Relaxed structures from a DFT study of these cases:
- S in place of one Si atom 0.4 Å below the Sc-terminated ScSi(010) surface; axes c < a < b
- S in place of one Si atom 2.1 Å below the Sc-terminated ScSi(010) surface; axes c < a < b
- S in place of one Si atom 5.4 Å below the Sc-terminated ScSi(010) surface; axes c < a < b

They can include metastable forms, forms that only their symmetry keeps from distorting, and reference structures, such as a clean host or a free molecule. Many lattices were held, and may come from another functional. Learned potentials proposed many of the starting structures, and made any amorphous part.

A slab (1 S, 24 Sc and 23 Si atoms), relaxed in rev-vdW-DF2 with the first 16 atoms held:
48
Lattice="7.9506 0 0 -3.9753 7.3165 0 0 0 26.1" pbc="T T F"
Sc 1.988 2.744 5.5
Sc 5.963 2.744 5.5
Sc -1.988 6.402 5.5
Sc 1.988 6.402 5.5
Si 0 0.915 6.062
Si 3.975 0.915 6.062
Si 0 4.573 6.062
Si 3.975 4.573 6.062
Si 0 2.744 7.682
Si 3.975 2.744 7.682
Si 0 6.402 7.682
Si 3.975 6.402 7.682
Sc 1.988 0.915 8.244
Sc 5.963 0.915 8.244
Sc -1.988 4.573 8.244
Sc 1.988 4.573 8.244
Sc -0.001 2.743 10.433
Sc 3.974 2.744 10.433
Sc -0.002 6.402 10.429
Sc 3.974 6.402 10.43
Si 1.988 0.916 10.997
Si 5.96 0.917 10.996
Si -1.987 4.57 10.997
Si 1.984 4.57 10.996
Si 1.986 2.744 12.615
Si 5.961 2.744 12.615
Si -1.989 6.402 12.603
Si 1.986 6.402 12.603
Sc -0.002 0.918 13.184
Sc 3.974 0.901 13.187
Sc -0.002 4.586 13.188
Sc 3.974 4.57 13.184
Sc -1.999 6.404 15.348
Sc 1.996 6.405 15.348
Sc 1.986 2.746 15.375
Sc 5.962 2.746 15.375
Si -0.001 0.906 15.939
Si 3.974 4.587 15.939
Si 3.974 0.902 15.958
Si -0.001 4.591 15.959
Si 3.974 2.674 17.594
Si 0 2.819 17.594
Si -0.001 6.405 17.603
Sc 1.787 0.799 18.058
Sc 6.161 0.8 18.058
Sc -2.187 4.693 18.058
Sc 2.186 4.694 18.058
S 3.974 6.405 19.101

A slab (1 S, 24 Sc and 23 Si atoms), relaxed in rev-vdW-DF2 with the first 16 atoms held:
48
Lattice="7.9506 0 0 -3.9753 7.3165 0 0 0 26.1" pbc="T T F"
Sc 1.988 2.744 5.5
Sc 5.963 2.744 5.5
Sc -1.988 6.402 5.5
Sc 1.988 6.402 5.5
Si 0 0.915 6.062
Si 3.975 0.915 6.062
Si 0 4.573 6.062
Si 3.975 4.573 6.062
Si 0 2.744 7.682
Si 3.975 2.744 7.682
Si 0 6.402 7.682
Si 3.975 6.402 7.682
Sc 1.988 0.915 8.244
Sc 5.963 0.915 8.244
Sc -1.988 4.573 8.244
Sc 1.988 4.573 8.244
Sc -0.002 2.741 10.437
Sc 3.973 2.736 10.421
Sc -0.002 6.405 10.436
Sc 3.973 6.411 10.421
Si 1.986 0.915 11.006
Si 5.961 0.915 11.005
Si -1.988 4.573 10.984
Si 1.984 4.573 10.985
Si 1.989 2.743 12.616
Si 5.956 2.743 12.615
Si -1.993 6.403 12.615
Si 1.989 6.404 12.616
Sc 3.973 4.574 13.083
Sc -0.003 0.936 13.203
Sc 3.973 0.893 13.205
Sc -0.003 4.573 13.168
Sc 2.061 2.752 15.379
Sc 5.881 2.751 15.379
Sc -2.069 6.394 15.379
Sc 2.061 6.393 15.379
S 3.972 4.571 15.569
Si -0.005 4.573 15.908
Si -0.005 0.939 15.972
Si 3.971 0.891 15.976
Si -0.005 2.779 17.593
Si -0.005 6.363 17.593
Si 3.97 2.641 17.863
Sc -2.072 4.572 17.917
Sc 2.06 4.572 17.919
Si 3.97 6.503 17.852
Sc 1.983 0.914 18.053
Sc 5.957 0.914 18.053

A slab (1 S, 24 Sc and 23 Si atoms), relaxed in rev-vdW-DF2 with the first 16 atoms held:
48
Lattice="7.9506 0 0 -3.9753 7.3165 0 0 0 26.1" pbc="T T F"
Sc 1.988 2.744 5.5
Sc 5.963 2.744 5.5
Sc -1.988 6.402 5.5
Sc 1.988 6.402 5.5
Si 0 0.915 6.062
Si 3.975 0.915 6.062
Si 0 4.573 6.062
Si 3.975 4.573 6.062
Si 0 2.744 7.682
Si 3.975 2.744 7.682
Si 0 6.402 7.682
Si 3.975 6.402 7.682
Sc 1.988 0.915 8.244
Sc 5.963 0.915 8.244
Sc -1.988 4.573 8.244
Sc 1.988 4.573 8.244
Sc -0.002 6.404 10.434
Sc 3.973 6.403 10.434
Sc 0.034 2.745 10.459
Sc 3.937 2.745 10.459
Si 1.985 0.814 10.918
Si 1.985 4.678 10.917
Si 5.961 0.941 11.004
Si -1.99 4.549 11.003
Si 5.961 2.746 12.631
Si -1.99 6.368 12.621
Si 1.985 6.439 12.621
S 1.985 2.746 12.927
Sc 0.066 0.943 13.185
Sc 3.904 0.943 13.185
Sc 0.066 4.548 13.185
Sc 3.904 4.548 13.185
Sc 5.96 2.745 15.384
Sc -1.991 6.39 15.381
Sc 1.984 6.417 15.382
Sc 1.984 2.745 15.464
Si 0.002 0.914 15.934
Si 3.967 0.915 15.933
Si 0.002 4.576 15.934
Si 3.967 4.576 15.934
Si -0.004 2.745 17.632
Si 3.972 2.744 17.632
Si -0.004 6.404 17.611
Si 3.972 6.403 17.611
Sc 1.984 0.908 18.03
Sc 5.96 0.915 18.005
Sc -1.991 4.574 18.005
Sc 1.984 4.582 18.03
